First-principles data

Task: estimate the DFT-r2SCAN result for rhombohedral NbLiO<sub>3</sub> (No. 161) (structure type LiNbO<sub>3</sub>, tensile axis ∥ [10-1-1], other σ<sub>ij</sub> = 0).
Answer: stiffness of the softest long-wavelength acoustic wave (at 8.8% tensile strain) 7.5 GPa

Task: estimate the r²SCAN on r²SCAN+rVV10 geometries result for an N atom (bonded to H and 2 C) of gaseous N,N'-diisopropyl-N'',N''-dimethylguanidine (Hguan) (isolated gas-phase molecule).
Answer: Bader charge of N (ground state) -1.23 e and Bader charge of N (with the core hole, counting its charge) -1.18 e

Q: What does r²SCAN + Boltzmann transport with electron-phonon scattering give for AuCu3-type Pd<sub>3</sub>Mg (remark: this method missed its lab check on Hall coefficients for a constant mean free path)?
A: The ordinary weak-field Hall coefficient at 295 K (negative if electron-like) is -1.54 ×10⁻¹⁰ m³/C and the phonon-limited Hall mobility at 295 K is 19 cm²/(V s).

Q: What does rev-vdW-DF2//r²SCAN+rVV10 give for the etch step (*Ge)(*Si)(*SiH)SiF + HF(g) + H2O(g) → (*Si)(*SiH)SiF2 + *GeH + H2O(g) (HF breaking the Si-Ge back bond, with H2O as the proton's relay; Ge in place of one of the site's Si neighbours) on Si(100)(2×1)-H, one H atop each dimer atom (surface area of 1.18 nm² per cell) (remark: not checked against measurements)?
A: The co-adsorption energy of both molecules before reaction (negative if bound) is -0.80 eV, the reaction energy (from the separated reactants to the separated products) is -0.58 eV, the reaction energy (from the separated reactants to the adsorbed products, before desorption) is -0.88 eV and the desorption energy of the gaseous product is 0.30 eV.

Task: estimate the rev-vdW-DF2 result for the surface reaction CH<sub>2</sub>CN_ads → CHCN_ads + H_ads on single-crystal Mo(110) (remark: not checked against measurements).
Answer: reaction energy (each species adsorbed separately) -0.28 eV

Q: What does HSE06 ΔSCF on r²SCAN geometries give for an O atom (neighbours Ga at 1.83 Å (which has 4 O), In at 2.10 Å (4 O), In at 2.19 Å (4 O); 2.53 Å from the defect) at interstitial H (charge -1; as H on metal; nearest metals Ga at 1.7 Å, In at 2.0 Å, In at 2.7 Å, Ga at 3.1 Å and Ga at 3.1 Å) in amorphous InGaZnO<sub>4</sub> generated with a cooling rate of 270 K/ps (remark: not checked against measurements; a learned potential made the glass; usually not the lowest form at this charge; without the cell's charged background, about 0.2 eV higher per unit of positive charge)?
A: The core-level O 1s binding-energy shift (relative to its element's mean in the defect-free film) is 0.08 eV.

Task: estimate the rev-vdW-DF2 result for diffusion of the Si self-interstitial along the coincidence interface of Pnma NiSi(010) with two sheets of graphene (matched at 4:21 surface cells, rotated by 12.6°, graphene strained by 2.4% and 1%) (remark: the same calculation in r2SCAN missed its lab check; an idealized interface).
Answer: migration barrier (along [100]) 0.53 eV and migration barrier (along [00-1]) 0.53 eV

Q: What does HSE06 ΔSCF on r²SCAN+rVV10 geometries give for an N atom (in C6H18HfN3; bonded to 2 C and Hf) of the adsorbed product of the step O-H* + HfCp(NMe2)3 → O-Hf(NMe2)3* + CpH on hydroxyl-covered monoclinic HfO<sub>2</sub>(-111) with OH densities of 2.3 nm⁻² (terminal) and 2.3 nm⁻² (bridging) (surface concentration Γ = 0.76 nm⁻²) (remark: its lab check passed, but had no case like this; the product may have lower forms)?
A: The core-level N 1s binding energy (from the vacuum level of the adsorbate-free surface, calibrated to one measured line) is 402.75 eV.

Task: estimate the LAK with a full core hole on r²SCAN geometries result for an O atom (neighbours Ga at 1.91 Å (which has 5 O), Ga at 1.94 Å (4 O), Zn at 2.04 Å (4 O), In at 2.14 Å (6 O)) in amorphous In-Ga-Zn oxide (In:Ga:Zn = 1:2:1) (defect-free, quenched sample 4, 1 eV broadening, energy scale calibrated to ZnO's measured peak) (remark: such values missed their lab check; a learned potential made the glass).
Answer: onset of the O K-edge absorption (where the cross-section reaches 0.25 Mb) 532.99 eV, centroid of the O K-edge absorption (over 528 to 548 eV) 538.82 eV, peak energy of the O K-edge absorption (1st of 3 peaks) 534.8 eV, peak energy of the O K-edge absorption (2nd of 3 peaks) 543.0 eV and peak energy of the O K-edge absorption (3rd of 3 peaks) 546.3 eV

Q: What does r²SCAN ΔSCF on r²SCAN+rVV10 geometries give for a surface O atom (bonded to Ga, and to Hf of the adsorbate; 0.8 Å above the adsorbate-free surface's top heavy atom) beside the adsorbed product of the step HfCl4 → HfCl3* + Cl* on bare β-Ga2O3(010) (coverage 0.73 per nm²) (remark: its lab check passed, but had no case like this; the surface is metastable, as it has a lower form; the product may have lower forms)?
A: The core-level O 1s binding energy (from the vacuum level of the adsorbate-free surface, calibrated to one measured line) is 536.40 eV, the core-level O 1s binding-energy shift (relative to the substrate's own line) is 0.06 eV, the initial-state part of the O 1s shift (relative to the substrate's own line) is 0.10 eV and the final-state (screening) part of the O 1s shift (relative to the substrate's own line) is -0.04 eV.

Q: What does ωB97X-D3(BJ) give for gaseous SiH3(dmp)⁺ (doublet, rearranged, cation of: (3-dimethylaminopropyl)silane)?
A: The Hirshfeld charge on the Si atom is 0.27 e and the Hirshfeld spin population on the Si atom is 0.80.

Q: What does transition-state theory on optB88-vdW//r²SCAN+rVV10 give for the reaction [C4H9S]* + AlMe3 → Me* + [C4H9S]AlMe2 (AlMe3 = trimethylaluminium) at a full inhibitor layer of butanethiol (bound by BuSH → C4H9S* + ½ H2; 6.1 per nm²), less one molecule per cell, on Cu (111), bare (in-plane cell area 1.48 nm², pressure of the gas 10 Pa) (remark: not checked against measurements; with estimated vibrations)?
A: The log10 of the net rate per site in s⁻¹, ignoring competing reactions (150 °C) is -9.1, the log10 of the net rate per site in s⁻¹, ignoring competing reactions (250 °C) is -7.4 and the log10 of the net rate per site in s⁻¹, ignoring competing reactions (350 °C) is -6.2.